Computed values

Calculations on Ni₃PtN (Pm3̄m, no. 221) with HISS yield a density of states within about 0.4 eV of the Fermi level of 0.322 states/eV per atom.